Simulation summary

[GGA-PBEsol] Al2BiNaO6 (R3): bulk modulus K = 147 GPa
[PET-MAD-S 1.6 (machine-learned potential)] HfNbCN (I41md): bulk modulus K = 230 GPa
[GGA-PBEsol] La2ZnPtO6 (R-3): bulk modulus K = 169 GPa
[GGA-PBEsol] BaNa2Sb2Sr (P-4m2): bulk modulus K = 25 GPa
[GGA-PBEsol] As2OZr2 (C2/m): bulk modulus K = 83 GPa
[PET-MAD-S 1.6 (machine-learned potential)] Hg3MgSeTe3 (R3m): bulk modulus K = 41 GPa
[LDA] AgCa2Sb (Fm-3m): bulk modulus K = 50 GPa
[GGA-PBEsol] LaSe6Tl3Y2 (C2/m): bulk modulus K = 43 GPa
[rVV10] OS2Sc2 (Cmc21): bulk modulus K = 102 GPa
[PET-OMat-S (machine-learned potential)] AlAsNi (F-43m): bulk modulus K = 116 GPa
[GGA-PBEsol] Au4GeMg2Zr (P4/mmm): bulk modulus K = 105 GPa
[PET-OMat-S (machine-learned potential)] AgGeInS3Te (P1): bulk modulus K = 28 GPa
[HSE] AgSnSr (P63/mmc): bulk modulus K = 40 GPa
[rVV10] S2Se2VW (P-6m2): bulk modulus K = 51 GPa
[GGA-PBEsol] AlAu2LaZn (I-4m2): bulk modulus K = 101 GPa
[GGA-PBEsol] MgO6Sn2Zn (Imm2): bulk modulus K = 82 GPa
[LDA] CsCl-type AlRu: bulk modulus K = 233 GPa; vs experimental value: bulk modulus 208 GPa
[HSE] CuHfPtZn (F-43m): bulk modulus K = 158 GPa
[PET-OMat-S (machine-learned potential)] AuLaS2 (P21/m): bulk modulus K = 44 GPa
[PET-OMAD-S (machine-learned potential)] TiAuZnAl (Pmmm): bulk modulus K = 123 GPa
[SevenNet-l3i5 (machine-learned potential)] AlGaRu (Pmmm): bulk modulus K = 127 GPa
[GGA-PBEsol] MoN2Zr (P312): bulk modulus K = 306 GPa
[GGA-PBEsol] Ba2Au2SnAs (P-6m2): bulk modulus K = 53 GPa
[PET-OMAD-S (machine-learned potential)] N4Nb2TiW (Pmm2): bulk modulus K = 300 GPa
[HSE] RuCuZn2 (P4/mmm): bulk modulus K = 159 GPa
[PET-OMat-S (machine-learned potential)] Ag4TiTe3S (Cm): bulk modulus K = 35 GPa
[GGA-PBEsol] NSc6Sn2 (Fm-3m): bulk modulus K = 87 GPa
[Stillinger-Weber (force field)] Hg3Se5Zn2 (Imm2): bulk modulus K = 57 GPa
[MACE-MPA-0 (machine-learned potential)] AlCCo2Fe (P4/mmm): bulk modulus K = 212 GPa
[GGA-PBEsol] Pd8Si3Ge (I4mm): bulk modulus K = 185 GPa
[HSE] HgNbRh2 (I4/mmm): bulk modulus K = 226 GPa
[PET-OMat-S (machine-learned potential)] TiHfZr2 (P4/mmm): bulk modulus K = 82 GPa